DFT results

cubic MgCu4Bi (space group F-43m, no. 216), point defect Sn_Bi, x_Sn = 25%
functional: BEEF-vdW
density of electronic states g(E) within roughly 0.4 eV on either side of the Fermi level: 0.311 states/eV per atom

orthorhombic AuCu5Zn2 (space group Pbam, no. 55), neutral point defect V_Zn, supercell size: 32 atoms
functional: r²SCAN+SOC
density of electronic states g(E) within roughly 0.4 eV on either side of the Fermi level: 0.286 states/eV per atom